Simulation summary

PET-OMAD-S (machine-learned potential) gives ScTiP2 (space group I41/amd, tetragonal) a bulk modulus of 116 GPa. DFT (PBEsol) predicts that BiInS2 (space group R3m, rhombohedral) has a bulk modulus of 35 GPa. DFT (PBEsol) gives La3C (space group R-3m, rhombohedral) a bulk modulus of 29 GPa. DFT (PBEsol) gives Ta2W3Nb2 (space group R-3m, rhombohedral) a bulk modulus of 247 GPa. PET-OMAD-S (machine-learned potential) gives Sr2Pd2SbAs (space group C2/m, monoclinic) a bulk modulus of 63 GPa. PET-OMAD-S+D3(BJ) (machine-learned potential) gives Sc2InYN4 (space group C2/m, monoclinic) a bulk modulus of 191 GPa. DFT (PBEsol) predicts that MgCd2Zn3S6 (space group P3m1, trigonal) has a bulk modulus of 67 GPa. DFT (PBEsol) predicts that BaPtSn2Si (space group I4mm) has a bulk modulus of 77 GPa.